First-principles data

PBE gives tetragonal LaTaTe in P4/nmm a density of states N(E) averaged over approximately EF ± 0.2 eV of 1.596 states/eV per atom.

r2SCAN predicts that VSi2 in I4/mmm has a density of states N(E) averaged over approximately EF ± 0.2 eV of 0.382 states/eV per atom and an average band velocity magnitude at EF of 5.363 10⁵ m/s.

vdW-DF-C09 predicts that CrPC in R-3m (at 2 GPa) has a density of states N(E) averaged over approximately EF ± 0.2 eV of 0.694 states/eV per atom.

LDA predicts that cubic CuGaNiPd in F4̄3m has a density of states N(E) averaged over approximately EF ± 0.2 eV of 0.505 states/eV per atom and an average band velocity magnitude at EF of 5.799 10⁵ m/s.

PBE predicts that HfTi3Si4 in Pm (+3% biaxial strain in the (001) plane) has a density of states N(E) averaged over approximately EF ± 0.2 eV of 0.322 states/eV per atom.

PBE gives monoclinic CoFe in C2/m (keeping the RuCo lattice) a density of states N(E) averaged over approximately EF ± 0.2 eV of 0.843 states/eV per atom, an average band velocity magnitude at EF of 3.329 10⁵ m/s, a spin polarization near EF of -65.27 % and a largest local spin magnetic moment μ_spin of 2.717 Bohr magnetons. Experiment gives unstrained CoFe (ordered CsCl type, Pm-3m) an ordered moment of 3.05 μB (for Fe, approximate).

PBE+D2 predicts that trigonal Nb₂O₃Se in P3m1 (-1.5% (0001) biaxial strain) has a density of states N(E) averaged over approximately EF ± 0.2 eV of 1.047 states/eV per atom.

PBEsol gives cubic Mn3Ga in Fm-3m (+4.5% uniaxial strain along [110], other dimensions held) a density of states N(E) averaged over approximately EF ± 0.2 eV of 0.957 states/eV per atom, an average band velocity magnitude at EF of 1.565 10⁵ m/s, a largest local spin magnetic moment μ_spin of 2.716 Bohr magnetons, a strain energy of 19.07 meV per atom and a uniaxial stress (tension positive) of 11.74 GPa. Measurements on unstrained Mn3Ga (D0_22, I4/mmm) find an ordered moment of 3.29 μB (for Mn, 2b site, total magnitude, tilted 21 deg from c-axis, neutron diffraction).